Calculated properties

formula; symmetry; case; functional; total spin magnetic moment of the cell [μ_B]; largest atomic spin magnetic moment [μ_B]
C₂N₄Si; No. 224; Si-site Ag, 1/4 substitution; mBEEF; 1; 0.127